DFT results

Compound  Space group  System  Theory  Volume [Å^3/atom]
NaAgYInI6  R3  -  hybrid DFT (HSE06)  40.6
Cu2HgPbSe2Te2  Fmm2  -  DFT (LDA)  26.9
SrAuSF  P4/nmm  -  hybrid DFT (HSE06)  18.8
CaGe2As2  C2/m  -  r²SCAN+rVV10  22.2
ZrS2  P21/c  -  SCAN+rVV10  20.4
Li2Zn3Al  R-3m  -  N12  15.6
Ge2STe  Cm  ε_biax = +1.5% in the (100) plane  DFT (LDA)  22.6
NaMgIrH6  F-43m  -  SCAN  8.7
Ge3SeTe2  C2/c  -  PET-OMat-S (machine-learned potential)  25.6
MoRuRhPt  Pmmm  -  PET-OMat-S (machine-learned potential)  14.6
MgCeSn  I4/mmm  -  DFT-PBEsol  26.3
In3AlBi4  P-43m  -  PET-OMat-S+D3(BJ) (machine-learned potential)  36.9
Ni3Zn3Ga  R-3m  -  vdW-DF-C09  12.7
WVC2  Pmm2  -  DFT (r2SCAN)  9.8
Li2MgCdP2  P-4m2  -  LAK  18.8
ZrS3  P21/m  -  rVV10  21.4